Computed values

Formula; Space group; System; Theory; Remark; Result
Mo (molybdenum); -; (001) surface plane, film 4.7 angstroms in thickness; WC; -; N(E) within ~0.2 eV of EF 2.253 states/eV per atom
(110)-oriented tetragonal silicon disulfide surface; No. 122; film 6.0 angstroms in thickness; PBE+D3(BJ); doubtful: it includes the strain energy of another functional's geometry; surface energy γ 0.75 J/m2
NbW2CN2; No. 187; -; PET-MAD-S 1.6 (machine-learned potential); -; incompressibility 283 GPa
PdNi6AgIn4; Pmm2; -; DFT (LDA); doubtful: it includes the strain energy of another functional's geometry; heat of formation 0.07 eV/atom
TiWO5; Pmn21; (100) surface, 7.6 Å film; DFT-r2SCAN; -; surface energy γ 0.56 J/m2
PdPt3S3Te; No. 6; Fe_{Pt} center (next to 2 S and 2 Te), 16.7% Fe doping; DFT-PBEsol; -; "unit-cell parameter b 3.547 Å; cell parameter along the c axis 7.126 Å; avg. dopant–NN distance (4 neighbors) 2.452 Å; volumetric strain based on volume per atom -1.686 %"
Au3CuSn4; P-3m1; (10-10) surface, 11.1 Å film; DFT-PBEsol; -; "average distance from each atom to its closest neighbor 2.688 Å; distance between the top and bottom atomic planes of the slab 9.527 Å; shortest interatomic contact 2.581 Å"
HfSnSe4; No. 10; two-dimensional (2D) nanosheet, 3L; PBE+D3(BJ); -; N(E) within ~0.2 eV of EF 0.229 states/eV per atom